DFT results

- Bi3SbTe6 in R-3m, interstitial Mo, an ordered alloy: r²SCAN+rVV10 (remark: this charge state isn't settled) distance from the Mo atom to its nearest neighbour, Sb (charge +2) 2.77 Å, distance from the Mo atom to its nearest neighbour, Sb (charge +1) 2.77 Å, distance from the Mo atom to its nearest neighbour, Sb (charge 0) 2.68 Å